r2SCAN+rVV10 gives the (103) face of MgBe3Se4 (space group I-42m, #121) an E_surf of 0.77 J/m².
DFT (r2SCAN) predicts that NaInGeSe4 (space group I-4) has an optical dielectric constant calculated with r2SCAN of 5.88.